1. slab of Si(100)-(2×1) with each dimer atom capped by one H and 6.8 caps per nm² subsequently exchanged for Br, recoil ejection of Br from the surface, T = 0 K, cell area A = 1.18 nm², outward recoil ⊥ surface, outermost Br bound to 1 surface Si: DFT-r2SCAN (remark: Bader's method divides the host's own bonds unreliably) average QTAIM charge of the Si atoms directly bonded to it before the impulse 0.59 e
2. zinc blende indium(III) phosphide, substitutional O on the P site, defect charge -1, carrier-phonon scattering not included: r²SCAN + T-matrix and Boltzmann transport (remark: this method missed its lab check on dopants that give free carriers; the defect's scattering is probably a little low) concentration of defects at which the phonon thermal conductivity at 300 K falls by 10% 4e+18 cm^-3, concentration of defects at which the phonon thermal conductivity at 300 K falls by 50% 7e+19 cm^-3
3. N vacancy near the interface of a SiO2 layer on top of Si3N4, d = 6.2 Å from interface 2 into a-Si3N4, local coordination 3 × Si: DFT-r2SCAN (remark: one site in one model; the same calculation in HSE06 missed its lab check) disproportionation energy U_eff for 2 D^q → D^(q+1) + D^(q−1), q = -1 0.27 eV, disproportionation energy U_eff for 2 D^q → D^(q+1) + D^(q−1), q = -2 0.17 eV
4. an extra Cs atom in amorphous Al2O3, charge +1, Fermi level at mid-gap, mean over cells' lowest sites: PBEsol on r²SCAN geometries (remark: not checked against measurements; a learned potential made the glass; the glass settled further in some cells) heat of solution relative to bulk Cs -0.58 eV, formation energy with μ_Cs set to the energy of an isolated Cs atom -1.35 eV